{"compound": "Bi₃SbAsSe₂", "space_group": "#2", "method": "DFT-LDA", "remark": "doubtful: it includes the strain energy of another functional's geometry", "energy of mixing ΔE_mix (reference states: Bi₃Sb₂Se₂ and Bi₃As₂Se₂, both in space group C2/m) [meV per atom]": 5.742}